DFT results

Q: What does r²SCAN give for Vac_Al^0 in ZnAl4As4Se (R3m, No. 160)?
A: The vacancy-induced change in total magnetic moment is 1.98 μB.